First-principles data

* cyclopentadienylcobalt dicarbonyl on clean Al(111), undissociated, 0.91 molecules/nm²: rev-vdW-DF2 (remark: partly dissociated, with a bond stretched by over 18%) shortest Co_ads–Al_surf bond distance 2.43 Å